| crystal | space group | functional | result |
|---|---|---|---|
| C6H3F3 | C2/c | r2SCAN+rVV10 | electron density of states mass 6.9 m_e; effective density of conduction states at 300 K 4.5e+20 per cm³; distance to the next conduction band 0.00 eV; hole mass 6.4 m_e; hole density of states mass 12 m_e; effective density of valence states at 300 K 9.9e+20 per cm³ |
| monoclinic CrAl3O6 | Pc, monoclinic | r2SCAN+U | electron density of states mass 8.0 m_e; effective density of conduction states at 300 K 5.6e+20 per cm³; distance to the next conduction band of its spin 0.20 eV; hole mass 6.8 m_e; hole density of states mass 12 m_e; effective density of valence states at 300 K 1.1e+21 per cm³ |
| monoclinic NbScSr2O6 | C2/m, monoclinic | r2SCAN meta-GGA | electron density of states mass 1.5 m_e; effective density of conduction states at 300 K 4.5e+19 per cm³; distance to the next conduction band 0.04 eV; hole mass 2.3 m_e; hole density of states mass 5.3 m_e; effective density of valence states at 300 K 3e+20 per cm³ |
| tetragonal Cr8Fe3MgO16 | P-4m2, tetragonal | r2SCAN+U | electron density of states mass 0.68 m_e; effective density of conduction states at 300 K 1.4e+19 per cm³; distance to the next conduction band of its spin 0.05 eV; distance to the conduction bottom of the other spin 0.38 eV; hole mass 11 m_e; hole density of states mass 8.1 m_e |